Calculated properties

Compound, Space group, System, Functional, Remark, E_form [eV per atom]
NbNiPt, Pmmm, 1 + 1 superlattice, SevenNet-0 (machine-learned potential), -, -0.5
orthorhombic ordered Hf₀.₅Ti₀.₅Cr₂, No. 51, 2 + 2 superlattice, hybrid DFT (HSE06), -, 0.7
trigonal SrNa₂SeS, No. 164, 2 + 2 superlattice, SOGGA, -, -1.4
orthorhombic PbSnRh, No. 32, 2 + 2 superlattice, DFT (r2SCAN), -, -0.2
CuAsSe, Pnma, -, MACE-MPA-0 (machine-learned potential), -, -0.1
monoclinic ordered KRhSe₀.₅S₁.₅, No. 8, -, r2SCAN+rVV10, doubtful: it includes the strain energy of another functional's geometry, -1.0
orthorhombic MoNbAs₂, No. 44, 1 + 1 superlattice, RPA@r2SCAN, -, -0.5
orthorhombic InCuAu₄, No. 65, -, WC, doubtful: it includes the strain energy of another functional's geometry, -0.1
Fe6SiGe, P-4m2, 2 + 2 superlattice, DFT (r2SCAN), -, -0.1
cubic Cr₂Hf, No. 227, -, r2SCAN+rVV10, -, 0.1
hexagonal GaPtMg, No. 194, -, PET-OMat-S (machine-learned potential), -, -0.7
delafossite CuInO2, R-3m, -, hybrid DFT (HSE06), -, -1.2
cubic CoTa, No. 221, -, MS-PBEl, not the ground state, -0.3
Ta2AsP, Pmm2, 2 + 2 superlattice, RPA@r2SCAN, -, -0.8
tetragonal ordered RbSr₀.₅Ca₀.₅P, No. 115, -, BEEF-vdW, -, -0.8
trigonal ordered BaAl₀.₅Ga₀.₅SnH, No. 156, 2 + 2 superlattice, hybrid DFT (HSE06), -, -0.6
monoclinic ordered Ba₀.₅Ca₀.₅ZnBiH, No. 6, 1 + 1 superlattice, PET-OMAD-S+D3(BJ) (machine-learned potential), -, -0.5
rhombohedral ScSmAs₂, No. 166, -, DFT-PBEsol, -, -1.3
orthorhombic AgNiCu₄, No. 38, -, DFT-PBEsol, -, 0.1
monoclinic AuLaO₂, No. 13, -, PBEsol+D3(BJ), doubtful: it includes the strain energy of another functional's geometry, -2.1
tetragonal CoNbTa, No. 125, 2 + 2 superlattice, DFT (r2SCAN), -, -0.1
rhombohedral PbSnPd₆, No. 166, 2 + 2 superlattice, PET-MAD-S 1.6 (machine-learned potential), -, -0.4
Rb2LaReN4, I-4, -, DFT (r2SCAN), -, -0.8
rhombohedral NbS₂H, No. 160, -, DFT (LDA), -, -1.1